* I4/mmm Pa(110) on I-42d ZnSiAs2(101): r²SCAN+rVV10 with HSE06 band edges (remark: this method failed a lab check: a barrier's change between two metals on one substrate) E_c − E_F at the interface 0.84 eV, E_F − E_v at the interface 0.85 eV
* Ag host with Si solute at T = 550 K: r²SCAN GB segregation free energy -0.517 eV, ΔE_seg (deepest site) -0.651 eV, solute misfit volume -2.761 Å^3